Crystal, Symmetry, System, Functional, Remark, Result
LiRh3, Imm2, "r²SCAN meta-GGA geometry, axes labelled b, c, a from longest to shortest", r²SCAN + SOC + Boltzmann transport with a constant mean free path, not checked against measurements, "transverse orbital magnetoresistance ratio averaged over three axes for field times mean free path of 100 T nm 0.95 %; transverse orbital magnetoresistance ratio averaged over three axes for field times mean free path of 1000 T nm 31 %; orbital contribution to the longitudinal magnetoresistance at Bλ = 100 T nm, averaged over x, y and z 0.20 %; orbital contribution to the longitudinal magnetoresistance at Bλ = 1000 T nm, averaged over x, y and z 5.9 %"
nickel monoaluminide, Pm-3m, "free-standing [111] nanowire (d = 1.27 nm), Al27Ni27 per period, 54 atoms in total", r2SCAN, this method missed its lab check on elements' work functions, work function Φ 4.74 eV
a single Mo adatom on Cu(111) with Zn in a quarter of its top layer, -, -, r²SCAN+rVV10, not checked against measurements; the added element's arrangement is assumed, "Ed (hopping, easiest direction) 0.196 eV"
one extra H2O molecule (intact or dissociated into two OH groups) in a-InGaZnO4 (cooling rate 270 K/ps), -, "at a site beside a void where it rests at charge 0 as two hydroxyls, with O bonded to Ga at 1.88 Å, In at 2.14 Å, and O bonded to Ga at 1.90 Å, In at 2.24 Å, Fermi level at the conduction band minimum, against water vapour", HSE06, "a learned potential made the glass; not checked against measurements, and a related check on crystals missed; without dispersion; one site in one model; includes a lasting rearrangement of the glass", "E_form, charge state 0 -1.22 eV"
N dangling bond (backed by two Si) near the interface of SiO2 on Si3N4 (model 2), -, "within non-crystalline Si3N4, 0.9 Å from interface no. 2", r2SCAN, one site in one model; the glass itself may hold the carrier; the same calculation in HSE06 missed its lab check, "Et − Ev (0/-1), a-Si3N4 0.48 eV"
Ag at the coincidence interface of Cu(111) with N-terminated wurtzite AlN(000-1), -, "one solute atom per 0.72 nm², matched at 13:9 surface cells, rotated by 13.9°, AlN strained by -2.2% and -2.2%", RPBE, "not checked against measurements; an idealized interface, with no sites tried inside the AlN", segregation energy at the preferred site with respect to the substitutional position in bulk Cu (negative = exothermic) -0.24 eV
a-InZnO (In:Zn = 1:1), -, "O atom (neighbours Zn at 2.01 Å (which has 4 O), Zn at 2.05 Å (4 O), In at 2.18 Å (6 O), In at 2.19 Å (6 O)), defect-free, melt-quenched sample 1", LAK ΔSCF on r²SCAN geometries, not checked against measurements; a learned potential made the glass, O 1s XPS binding energy shift vs. the mean over O atoms in the defect-free film -0.25 eV
clean TiSi2(001) with the C54 structure, -, "reaction [C5H4N]* + MoO2Cl2 → Cl* + [C5H4N]MoO2Cl* at a full inhibitor layer of pyridine (bound by pyridine → C5H4N* + H*; 3.8 per nm²), slab cell with a surface area of 1.57 nm²", optB88-vdW//r²SCAN+rVV10, "not checked against measurements; from a constrained structure, not a true saddle; the slab has a lower form", apparent barrier (transition state vs. separated reactants) -0.20 eV
4H-carborundum, P63mc, "Pb incorporated on the C sublattice, 2b site, CN = 4 (Si), d_avg = 1.88 Å", r2SCAN, this charge state isn't settled, QTAIM charge of the Pb atom with the defect in the +3 charge state -0.46 e; QTAIM charge of the Pb atom with the defect in the +2 charge state -0.91 e
gas-phase oxidative-addition pathway from Co(CO)2(NO) + CH4 to CoH(CH3)(CO)2(NO), -, -, ωB97X-D3(BJ), "spin-contaminated; a species has a lower, rearranged form; the path may end in a higher isomer of the product", r(C···H) in the product (cleaved bond) 3.52 Å; C–H Mayer bond order in the product (broken bond) 0.06; new Co–C bond length in the product 2.03 Å; Mayer bond order between the newly bonded Co and C atoms in the product 0.83; new Co–H bond length in the product 1.50 Å; Mayer bond order between the newly bonded Co and H atoms in the product 0.69
SrGeO3 with the defect pyrochlore structure, -, "stress-free, space group Fd-3m", r²SCAN+rVV10, not checked against measurements; the defect-pyrochlore cell's phonons weren't tested, shortest lattice parameter 10.007 Å; middle lattice parameter 10.007 Å; largest lattice constant 10.007 Å; cell volume per formula unit 62.62 Å3; greatest distance of any atom from its ideal site 0.09 Å
polar dissociation of an isolated SiH3(NCO) molecule to SiH3⁺ and NCO⁻ by electron impact, -, -, r²SCAN-D4//ωB97X-D3(BJ), not checked against measurements, 0 K thermochemical threshold energy 9.73 eV